Crystal  Space group  Functional  Calculated band gap [eV]
RbAg2TaS4  I-42m, tetragonal  DFT-HSE06  1.63
Sn2OBr2  C2/m  DFT-HSE06  3.02